Calculated properties

compound; symmetry; system; functional; result
CdI2-type SiS2; P-3m1; Br substituting for S, 1 in 36; r2SCAN+D3(BJ); "lattice constant a 3.286 Å; lattice constant c 5.879 Å; mean distance from the doped site to its 3 nearest neighbours 2.619 Å; change in volume per atom 1.209 %"
La5In3O; No. 69; Sn-for-In substitution (9-fold site), 1 out of 12; r²SCAN; "lattice constant a 12.18 Å; lattice constant b 12.15 Å; lattice constant c 14.99 Å; mean distance from the doped site to its 9 nearest neighbours 3.383 Å; change in volume per atom -0.149 %"
Ta2Rh5Ni; Pbam; Fe substituting for Ni, 1 in 4; r²SCAN; "lattice constant a 5.415 Å; lattice constant b 10.80 Å; lattice constant c 3.865 Å; mean distance from the doped site to its 12 nearest neighbours 2.707 Å; change in volume per atom 0.444 %"
AgAl5; No. 123; -; r²SCAN; "lattice constant a 2.860 Å; lattice constant c 11.84 Å"
In5AlP2As4; No. 156; C-for-P substitution (next to 3 Al and 1 In), 1 out of 8; r²SCAN; "lattice constant a 4.167 Å; lattice constant c 20.81 Å; mean distance from the doped site to its 4 nearest neighbours 2.152 Å; change in volume per atom -1.929 %"
La2Cu4Zn3In; No. 115; -; r²SCAN; "lattice constant a 4.418 Å; lattice constant c 9.748 Å"
TaNbMo2; No. 123; W-for-Mo substitution, 6.25% W-doped; r²SCAN; "lattice constant a 3.217 Å; lattice constant c 6.440 Å; mean distance from the doped site to its 8 nearest neighbours 2.792 Å; change in volume per atom 0.133 %"
beta-Na2ThF6; -; S-for-F substitution (3-fold site), 1 out of 18; HSE; "lattice constant a 6.086 Å; lattice constant c 3.887 Å; mean distance from the doped site to its 3 nearest neighbours 2.755 Å; change in volume per atom 4.272 %"
InCrO2; No. 166; Mg-for-Cr substitution, 1 out of 7; r²SCAN; "lattice constant a 3.002 Å; lattice constant c 19.41 Å; mean distance from the doped site to its 6 nearest neighbours 2.070 Å; change in volume per atom -0.319 %"
Cu2TlAlSe4; No. 121; Cd-for-Cu substitution, 1 out of 8; r²SCAN; "lattice constant a 5.865 Å; lattice constant c 11.29 Å; mean distance from the doped site to its 4 nearest neighbours 2.641 Å; change in volume per atom 3.020 %"
W2RuNi; No. 123; Pd-for-Ni substitution, 1 out of 8; r²SCAN; "lattice constant a 3.823 Å; lattice constant c 3.835 Å; mean distance from the doped site to its 12 nearest neighbours 2.739 Å; change in volume per atom 0.879 %"
Ru11Rh3; No. 156; Au-for-Ru substitution (site 5 of 11), 3.03% Au-doped; r²SCAN; "lattice constant a 2.706 Å; lattice constant c 30.07 Å; mean distance from the doped site to its 12 nearest neighbours 2.715 Å; change in volume per atom 0.579 %"
KAuCdSe2; No. 2; -; GGA-PBEsol; "lattice constant a 5.538 Å; lattice constant b 7.122 Å; lattice constant c 7.316 Å"
IrPd2Ge4; No. 2; -; r²SCAN; "lattice constant a 3.312 Å; lattice constant b 6.355 Å; lattice constant c 6.379 Å; density 9.864 g/cm³; mean distance to the nearest neighbour 2.505 Å; mean distance from Ir to its 6 nearest neighbours 2.499 Å"
FePt2Ni; P4/mmm; Ru substituting for Pt, 1 in 16; GGA-PBEsol; "lattice constant a 3.811 Å; lattice constant c 3.620 Å; mean distance from the doped site to its 12 nearest neighbours 2.628 Å; change in volume per atom -0.406 %"
TiW2; No. 227; -; r²SCAN; lattice constant a 7.448 Å
D019 Fe3Ga; No. 194; -; r²SCAN; "lattice constant a 5.162 Å; lattice constant c 4.226 Å"
Mg4Zn3O7; No. 44; Cl-for-O substitution (site 2 of 7), 7.14% Cl-doped; r²SCAN; "lattice constant a 3.091 Å; lattice constant b 4.191 Å; lattice constant c 22.33 Å; mean distance from the doped site to its 6 nearest neighbours 2.584 Å; change in volume per atom 9.004 %"
In2Ga5Sb7; No. 119; Hg-for-Ga substitution (site 2 of 3), 1 out of 10; r²SCAN; "lattice constant a 4.418 Å; lattice constant c 44.34 Å; mean distance from the doped site to its 4 nearest neighbours 2.786 Å; change in volume per atom 1.031 %"
La5Y3S8; No. 166; Ba-for-La substitution (site 1 of 3), 1 out of 10; r²SCAN; "lattice constant a 8.137 Å; lattice constant c 20.21 Å; mean distance from the doped site to its 6 nearest neighbours 2.975 Å; change in volume per atom 1.424 %"
Sc3Pt2Au; P4/mmm; -; r²SCAN; "lattice constant a 3.304 Å; lattice constant c 10.03 Å"
Ni6In2N; No. 123; -; r²SCAN; "lattice constant a 3.778 Å; lattice constant c 7.533 Å"
Nb6IrSn; No. 200; As-for-Sn substitution, 1 out of 4; r²SCAN; "lattice constant a 5.199 Å; mean distance from the doped site to its 12 nearest neighbours 2.855 Å; change in volume per atom -1.134 %"
Y3Mn2Ge7; No. 65; Si-for-Ge substitution (site 2 of 4), 7.14% Si-doped; r²SCAN; "lattice constant a 4.221 Å; lattice constant b 24.93 Å; lattice constant c 4.249 Å; mean distance from the doped site to its nearest neighbour 2.253 Å; change in volume per atom -0.502 %"